Hf5 Zr4 in No. 193 by r2SCAN -> volume 22 Å³/atom
W6RuC7 in P-6 by r2SCAN -> volume 10 Å³/atom
Ge15 O32 Pb1 in No. 65 by r2SCAN -> volume 10 Å³/atom
Cd1 Ge1 In2 N4 in No. 121 by r2SCAN -> volume 14 Å³/atom
Sn2Nb2O7 in C2/m by r2SCAN -> volume 14 Å³/atom
C1 Ta1 Ti1 in No. 62 by r2SCAN -> volume 13 Å³/atom
B2 Mo2 Ta3 in No. 65 by r2SCAN -> volume 13 Å³/atom
L10 CoNi in P4/mmm by r2SCAN -> volume 11 Å³/atom
TiIr3Al2 in P4/mmm by r2SCAN -> volume 14 Å³/atom
C5 Ta6 in No. 12 by r2SCAN -> volume 12 Å³/atom
Be2 C4 Y1 in No. 63 by PBEsol -> volume 12 Å³/atom
F1 Hf1 N1 in No. 14 by r2SCAN -> volume 12 Å³/atom
Ta4CN in P312 by r²SCAN+rVV10 -> volume 13 Å³/atom
Co3Ni in Pmma by r2SCAN -> volume 11 Å³/atom
Nb7S8 in P-6m2 by r2SCAN -> volume 16 Å³/atom
Cr1 Ta1 V1 in No. 74 by r2SCAN -> volume 14 Å³/atom